Calculated properties

HF adsorbed on F-precovered Ru(0001) with 9.8 F atoms per nm², slab area 1.02 × 10⁻¹⁴ cm² per cell | r2SCAN+rVV10//rev-vdW-DF2 (remark: the same calculation in rev-vdW-DF2 missed its lab check on clean surfaces; an adsorbed state may be short-lived; it binds differently on the clean surface) | shift in adsorption energy vs. the clean surface (positive if weaker) -0.59 eV
H2 adsorbed on Mo(321) precovered with 16.2 Si per nm², 1.11 nm² cell | optB88-vdW//rev-vdW-DF2 (remark: the same calculation in rev-vdW-DF2 missed its lab check on clean surfaces; it may split as it lands; it binds differently on the clean surface) | shift in adsorption energy vs. the clean surface (positive if weaker) 0.32 eV